According to PET-OMat-S+D3(BJ) (machine-learned potential), a 2D form of ScAlCl6 in R3 (2L) has a cleavage energy Ecl of 0.19 J m-2.
At the rVV10 level, a 2D form of MoVPt2Se8 in P2 (1-layer) shows a cleavage energy Ecl of 0.48 J m-2.
At the rVV10 level, a 2D form of PdV2S2Se4 in C2/m (1-layer) shows a cleavage energy Ecl of 0.50 J m-2.
At the r²SCAN+D3(BJ)-ATM level, a 2D form of WMoS2Te2 in P2/m (3L) shows a cleavage energy Ecl of 0.35 J m-2.
At the DFT-LDA level, a 2D form of GeSeTe in P3m1 (3L) shows a cleavage energy Ecl of 0.33 J m-2.
At the rVV10 level, a sheet of Hf3Zr2S2Se8 in Cm (1 layer) shows a cleavage energy Ecl of 0.38 J m-2.
At the r²SCAN+D4 level, a 2D form of SiTe in Cmc21 (2L) shows a cleavage energy Ecl of 0.25 J m-2.
At the r²SCAN+D3(BJ) level, a 2D form of WMoS3Se in P2/m (2L) shows a cleavage energy Ecl of 0.48 J m-2.
According to PET-OMAD-S+D3(BJ) (machine-learned potential), a 2D form of InClBr2 in C2 (2L) has a cleavage energy Ecl of 0.29 J m-2.
At the rVV10 level, a sheet of Hf2Zr3Se10 in C2/m (2 layers) shows a cleavage energy Ecl of 0.44 J m-2.
At the r²SCAN+D3(BJ) level, a 2D form of Ti2Te2P in R-3m (1-layer) shows a cleavage energy Ecl of 0.45 J m-2.
At the HSE06+D3 level, a sheet of gamma′-GaSe in R-3m (2 layers) shows a cleavage energy Ecl of 0.20 J m-2.
According to rVV10, a sheet of In5GaSe3S3 in Cm (2 layers) has a cleavage energy Ecl of 0.33 J m-2.
At the rVV10 level, a 2D form of CoFCl in P21/m (1-layer) shows a cleavage energy Ecl of 0.24 J m-2.
According to r²SCAN+D3(BJ), a 2D form of W2MoS4Te2 in Cm (1-layer) has a cleavage energy Ecl of 0.48 J m-2.
According to r²SCAN+D4, a 2D form of Sb6SSe3Te5 in Cm (1-layer) has a cleavage energy Ecl of 0.25 J m-2.
According to rVV10, a sheet of NbNiTe5 in Cmcm (1 layer) has a cleavage energy Ecl of 0.46 J m-2.
At the HSE06+D3 level, a 2D form of SnPtS2Se2 in C2/m (2L) shows a cleavage energy Ecl of 0.29 J m-2.
At the r²SCAN+D3(BJ) level, a 2D form of Re2SSeTe2 in P-1 (1-layer) shows a cleavage energy Ecl of 0.42 J m-2.
At the r²SCAN+D3(BJ) level, a sheet of Hf2TaTe6 in C2/m (1 layer) shows a cleavage energy Ecl of 0.35 J m-2.
At the rVV10 level, a 2D form of Ta2WS5Se in Cm (2L) shows a cleavage energy Ecl of 0.49 J m-2.
According to rVV10, a 2D form of ordered Hf0.75Ti0.25Bi in Pmmn (1-layer) has a cleavage energy Ecl of 0.53 J m-2.
According to r²SCAN+D3(BJ), a sheet of YInSe3 in R3m (1 layer) has a cleavage energy Ecl of 0.40 J m-2.
At the rVV10 level, a 2D form of TaMoS2Te2 in Pm (2L) shows a cleavage energy Ecl of 0.49 J m-2.